Computed values

compound & space group & case & theory & remark & result \\
\hline
YMg$_6$Sr & No. 123 & - & r2SCAN+SOC & - & volume 27.7 Å³ per atom \\
B2BrI5 & Pm & at 8 GPa & optB88-vdW & without LO-TO splitting & highest zone-center phonon 746 cm⁻¹ \\
BaSrCa2Li & P4/mmm & - & PET-OMat-S (machine-learned potential) & - & formation energy 0.13 eV per atom \\
Sr$_2$Br$_3$Cl & No. 115 & - & DFT (PBEsol) & - & volume 31.4 Å³ per atom \\
PtIr$_2$Zr & No. 123 & - & BEEF-vdW & - & resistivity times mean free path, ρλ (in the basal plane) 10.01 10⁻¹⁶ Ω m²; resistivity times mean free path, ρλ (along c) 12.47 10⁻¹⁶ Ω m² \\
BiAuRb$_2$ & No. 63 & - & HSE06 hybrid DFT & - & calculated smallest direct gap 1.296 eV \\
Cu2CdSiSe4 & I-42m & - & r2SCAN meta-GGA & - & lowest optical phonon at the zone centre (negative if imaginary) 46.75 cm⁻¹ \\
Ag$_2$LaSrSb$_2$ & No. 164 & - & DFT (PBEsol) & without LO-TO splitting & highest zone-center phonon 173 cm⁻¹ \\